Calculated properties

DFT-HSE06 run on AlBeAgTe3 (space group Cm, No. 8) finished: computed least direct gap = 1.99 eV, computed band gap with spin-orbit coupling = 1.86 eV
DFT-r2SCAN run on W6TaMnSe16 (space group Amm2, No. 38) finished: net magnetic moment = 0.00 μB/atom
G0W0@r²SCAN run on Y3AlO6 (space group P21/c) finished: computed band gap by G0W0 = 7.32 eV
DFT-r2SCAN run on Th3P4-type trizirconium tetranitride finished: computed least direct gap = 1.01 eV; vs observed: band gap 1.6 eV (cubic (c-Zr3N4))
r²SCAN+U+rVV10 run on Cr9Si2O15(CH3)2(BO3) (space group P-3) finished: volume = 10.3 Å³/atom
DFT-r2SCAN run on SnCdSe2 (space group R-3m, No. 166) finished: net magnetic moment = 0.00 μB/atom
r²SCAN+rVV10 run on TaCoTe4 (space group Pmn21, No. 31) finished: density = 8.14 g/cm³, energy above competing phases = 9 meV/atom, cohesive energy = 4.19 eV/atom, states at Fermi level = 0.14 per eV per atom
DFT-r2SCAN run on Mn2FeNiGe2 (space group P21/m) finished: density = 7.67 g/cm³, energy above competing phases = 21 meV/atom, cohesive energy = 4.15 eV/atom, states at Fermi level = 0.40 per eV per atom
DFT-r2SCAN run on cupric molybdate-III (space group P-1, No. 2) finished: largest atomic moment = 0.65 μB, magnetisation = 0.00 T, lead of parallel spins over the best other order = -22 meV per magnetic atom
PBE0 run on PbSi2O6 (space group P-31m, No. 162) finished: formation energy = -2.13 eV/atom
DFT-r2SCAN run on Na2IrN (space group P3112) finished: volume = 17.6 Å³/atom
DFT-r2SCAN run on La4Cu2O8SSe2 (space group Ccce, No. 68) finished: formation energy = -2.58 eV/atom